- Li$_{2}$Sn$_{5}$ (space group #127): r2SCAN, from the optical spectrum Drude plasma energy ħω_p 7.58 eV
- ScTiN$_{2}$ (space group #129): r2SCAN, from the optical spectrum Drude plasma energy ħω_p 4.44 eV
- BaGaSn (space group P63/mmc), wavelength: 1064, thickness: 10: PBEsol, from the optical spectrum Drude plasma energy ħω_p 3.86 eV
- In$_{3}$Te (space group #221): r2SCAN+rVV10, from the optical spectrum Drude plasma energy ħω_p 5.48 eV